Calculated properties

InSSbTe2 (Cm); r²SCAN+D3(BJ) (remark: doubtful: the cell and its end members may not have kept one structure); ΔE_mix vs. P3m1 InSbS3 and P3m1 InSbTe3 35.5 meV per atom
In2S5Sb2Te (Cm); r²SCAN+D3(BJ)-ATM; ΔE_mix vs. P3m1 InSbS3 and P3m1 InSbTe3 50.6 meV per atom